Simulation summary

- IrGe4 [P3121], +2% uniaxial strain along [11-20]: rMS-RPBEl calculated band gap 0.00 eV
- Cd2SSe [P4/mmm]: HSEsol calculated band gap 0.37 eV
- C₂₀H₁₇N₃O₃ [P1, no. 1], external pressure of 1.5 GPa: LDA (remark: doubtful) conduction-band effective mass 4.10 mₑ
- InAl₄BAs₆ [Cm, no. 8]: r2SCAN conduction-band effective mass 0.15 mₑ
- beta-NbPt₃, external pressure of 5 GPa: revTPSS calculated band gap 0.00 eV
- AgAu₃Sb [C2/c, no. 15]: r2SCAN formation energy from the elements 0.06 eV/atom
- BaAg₂SiO₃Se [Cmm2, no. 35]: HSE06 density 5.765 g/cm^3, mean NN distance 2.038 angstrom, lattice constant a 7.953 angstrom, b-axis length 9.362 angstrom, c-axis lattice parameter 7.863 angstrom, average O-site bond length (first coordination sphere) 1.639 angstrom
- YAl₂BN₄ [P2/m, no. 10]: LDA calculated band gap 0.31 eV
- PbCd₂STe₂ [Imm2, no. 44]: GW (G0W0 from r2SCAN) calculated direct band gap 1.995 eV
- Fe4Pt3Mn [C2/m]: PBEsol density 13.68 g/cm^3, mean NN distance 2.597 angstrom, lattice constant a 8.484 angstrom, b-axis length 3.688 angstrom, c-axis lattice parameter 7.454 angstrom, conventional-cell β 116.0 °
- GeCl₂F₃I [Cmce, no. 64]: rVV10 mh* (harmonic average over directions) 1.307 mₑ
- full-Heusler Co₂FeSi: PBEsol cell volume per atom 10.7 Å³/atom